Simulation summary

We ran transition-state theory on rev-vdW-DF2//r²SCAN+rVV10 (no better than guessing on published processes) on the initial uptake of bis(cyclopentadienyl)cobalt after the inhibitor aniline (100 Pa; a layer with a one-molecule gap in each cell wherever it stays) on pair of bare Cu(111) and, as its reference, amorphous SiO$_{2}$ with 4.1 OH/nm² (precursor at 10 Pa) (remark: this method missed its lab check on sticking probabilities; first steps on ideal surfaces, not a film's selectivity; one patch of a glass that a learned potential made; the slab has a lower form; this approach missed its lab check on selectivity; uptake on Cu(111) is rough) and found that its orders of magnitude by which uptake on Cu(111) is faster than on SiO$_{2}$ at 150 °C is 6.7, its orders of magnitude by which uptake on Cu(111) is faster than on SiO$_{2}$ at 250 °C is 4.2 and its orders of magnitude by which uptake on Cu(111) is faster than on SiO$_{2}$ at 350 °C is 2.6.